DFT results

Formula & Space group & Theory & Average spin moment per Mn atom including induced moments [Bohr magnetons] \\
\hline
Na2MnCO7S & P2_1/m & r2SCAN+U & 5 \\